DFT results

According to GGA-PBE, BeNi3B2 (space group C2/m) has a ρ of 6.69 g cm⁻³, a formation energy ΔEcp relative to the most competing phases of 13 meV/atom, an atomisation energy per atom of 5.39 eV/atom and a D(EF) of 0.32 per eV per atom.